DFT results

optB88-vdW//r2SCAN+rVV10 gives MoOCl4 adsorbed on a full inhibitor layer of butanal (bound by butanal → C4H7O* + ½ H2; 4.0 per nm²) on bare W(110) (1.48 nm² cell) (remark: not checked against measurements; it binds more strongly between the inhibitors; the adsorbed precursor is ionized, so this holds only at about one per cell) an E_ads of the molecule (negative = bound) of -1.33 eV.

r2SCAN+rVV10 gives Mo(CO)6 adsorbed on a full inhibitor layer of methanesulfonic acid (bound by MeSO3H + OH* → CH3SO3* + H2O; 3.4 per nm²), less one molecule per cell, on a-SiO₂ slab with 4.1 surface OH per nm² (1.45 nm² cell) (remark: not checked against measurements; one patch of a glass that a learned potential made; the slab has a lower form) an E_ads of the molecule (negative = bound) of -0.88 eV.

rev-vdW-DF2//r2SCAN+rVV10 predicts that RuO4 adsorbed on a full inhibitor layer of ethanethiol (bound by EtSH → C2H5S* + ½ H2; 6.1 per nm²), less one molecule per cell, on clean copper (111) surface (1.48 nm² cell) (remark: not checked against measurements; the inhibitors move aside, over an unknown barrier) has an E_ads of the molecule (negative = bound) of -2.25 eV.

ωB97M-V//r2SCAN+rVV10 gives Mo(CO)6 adsorbed on a full inhibitor layer of aniline (bound by aniline + OH* → C6H6N* + H2O; 4.5 per nm²), less one molecule per cell, on amorphous Al2O3 with 7.2 OH per nm² (1.11 nm² cell) (remark: not checked against measurements; one patch of a glass that a learned potential made; the slab has a lower form) an E_ads of the molecule (negative = bound) of -0.50 eV.

r2SCAN+rVV10 predicts that MoF6 adsorbed on pristine (100) surface of TiN (1.16 nm² cell) (remark: not checked against measurements; a structure isn't fully relaxed) has an E_ads of the molecule (negative = bound) of -4.95 eV.

r2SCAN+rVV10 predicts that bis(ethylcyclopentadienyl)ruthenium adsorbed on a full inhibitor layer of (dimethylamino)trimethylsilane (bound by SiMe3(NMe2) + H* → SiC3H9* + C2H7N; 2.5 per nm²) on a-HfO₂ slab with 6.7 surface OH per nm² (1.19 nm² cell) (remark: not checked against measurements; one patch of a glass that a learned potential made) has an E_ads of the molecule (negative = bound) of -0.89 eV.

rev-vdW-DF2//r2SCAN+rVV10 predicts that dichlorobis(cyclopentadienyl)hafnium adsorbed on a full inhibitor layer of (dimethylamino)trimethylsilane (bound by SiMe3(NMe2) → SiC5H14N* + ½ H2; 1.9 per nm²) on clean ruthenium (0001) surface (1.57 nm² cell) (remark: not checked against measurements) has an E_ads of the molecule (negative = bound) of -0.49 eV.

r2SCAN+rVV10 gives Mo(CO)6 adsorbed on a full inhibitor layer of methanesulfonic acid (bound by MeSO3H + NH2* → CH3SO3* + NH3; 3.4 per nm²) on a-Si₃N₄ with 4.3 NH₂/nm² and 4.3 NH/nm² (1.16 nm² cell) (remark: not checked against measurements; one patch of a glass that a learned potential made; the slab has a lower form) an E_ads of the molecule (negative = bound) of -0.67 eV.

rev-vdW-DF2//r2SCAN+rVV10 predicts that HfCl4 adsorbed on a-Ta₂O₅ slab with 4.7 surface OH per nm² (1.27 nm² cell) (remark: not checked against measurements; one patch of a glass that a learned potential made; the slab has a lower form) has an E_ads of the molecule (negative = bound) of -1.84 eV.

HSE06-D3(BJ)//r2SCAN+rVV10 gives Mo(C6H6)2 adsorbed on Si(100)-(2×1):H with one H per dimer atom (1.18 nm² cell) (remark: not checked against measurements; a structure isn't fully relaxed) an E_ads of the molecule (negative = bound) of -0.71 eV.

optB88-vdW//r2SCAN+rVV10 predicts that MoO2Cl2 adsorbed on a full inhibitor layer of bis(dimethylamino)dimethylsilane (bound by SiMe2(NMe2)2 → SiC6H17N2* + ½ H2; 2.0 per nm²) on clean molybdenum (110) surface (1.54 nm² cell) (remark: not checked against measurements; the adsorbed precursor is ionized, so this holds only at about one per cell) has an E_ads of the molecule (negative = bound) of -1.39 eV.

rev-vdW-DF2//r2SCAN+rVV10 predicts that H2 adsorbed on a full inhibitor layer of bis(dimethylamino)dimethylsilane (bound by SiMe2(NMe2)2 + H* → SiC4H12N* + C2H7N; 2.0 per nm²) on a-TiO₂ slab with 4.1 surface OH per nm² (1.46 nm² cell) (remark: r2SCAN+rVV10 missed its lab check on layers' densities and losses; one patch of a glass that a learned potential made) has an E_ads of the molecule (negative = bound) of -0.04 eV.